compound & space group & method & mean distance from Sr to its 3 nearest neighbours [Å] \\
\hline
Ba$_{2}$Sr$_{2}$O$_{3}$ & Cmm2 & HSE06 & 2.432 \\